Simulation summary

Calculations on vanadium incorporated on the zinc sublattice in wurtzite ZnO in P6₃mc, No. 186 (charge +2, spin 1/2, about Cs symmetry, nucleus: V with 4 O at 1.80 to 1.82 Å, part of the defect and with the most spin) with DD-PBE0 on HSE06 geometries (remark: transition-metal guests' couplings missed their lab check; the orbital term is left out, and may be large) yield an axial ⁵¹V hyperfine coupling b (A∥ = a + 2b) of -107 MHz.